Formula  Space group  Case  Functional  Remark  Result
PdNiPt2Zr4  Pm, #6  -  N12  -  formation energy -0.79 eV/atom
Au4PdSc  C2/m, #12  -  PET-OMAD-S (machine-learned potential)  -  wavenumber of the lowest-lying optical phonon at the Brillouin zone centre (negative if imaginary) 66.55 cm⁻¹
Pb2STe  R-3m, #166  -  HSE06 hybrid DFT  -  calculated max. energy gap near E_F 0.948 eV; calculated ε(lowest unoccupied) − ε(highest occupied) 0.948 eV
Mo2S3Te  C2/m, #12  ultrathin sheet, 3-layer slab  HSE12s  doubtful  average electron effective mass 0.59 m0